Computed values

Formula, Space group, System, Method, Remark, Result
tetragonal strontium silver palladium silicide (SrAgPdSi2), No. 119, -, SevenNet-l3i5 (machine-learned potential), -, bulk modulus B 83 GPa
tetragonal Ti-Ag compound Ti5Ag3, No. 115, -, GGA-PBEsol, -, single-crystal elastic constant C13 78.93 GPa; single-crystal elastic constant C33 234.0 GPa; single-crystal elastic constant C44 41.26 GPa; maximum local spin moment 0.467 μ_B; ν_VRH 0.318; polycrystalline P-wave velocity 5.276 km s⁻¹
black orthorhombic cesium lead iodide, -, -0.5% biaxial strain in the (001) plane, MACE-MPA-0 (machine-learned potential), -, lowest optical phonon frequency at Γ (imaginary shown as negative) 14.79 cm-1
tetragonal silver aluminum tin selenide (AgAlSnSe4), No. 82, -, r²SCAN, -, mass per unit volume 4.920 g/cm³; avg. NN distance r_NN 2.463 Å; a 5.982 Å; unit-cell edge length c 10.74 Å; Se-site bond length averaged over the 3 nearest neighbours 2.541 Å
Ca3SiO, Imma, +1% biaxial strain in the (001) plane, PET-MAD-S 1.6 (machine-learned potential), -, "strain energy 1.906 meV/atom; average in-plane normal stress (+ tensile, − compressive) 1.427 GPa"
BiSO3F, P21/m, -, SevenNet-l3i5 (machine-learned potential), -, G_VRH 14.55 GPa; E_VRH 39.52 GPa; ν_VRH 0.358; polycrystalline P-wave velocity 3.735 km s⁻¹; S-wave velocity of the polycrystalline material 1.754 km s⁻¹; Debye temperature derived from elastic moduli 224.2 K
Au2Cu2InSn, I4mm, -, GGA-PBEsol, -, electronic DOS in a window of about ±0.2 eV centered on the Fermi energy 0.285 states/eV per atom
rhombohedral ordered Cd0.25Zn0.75Se0.5Te0.5, No. 160, +2.25% uniaxial strain along [11-20], Stillinger-Weber (force field), without LO-TO splitting, ω_max(Γ) 307 cm-1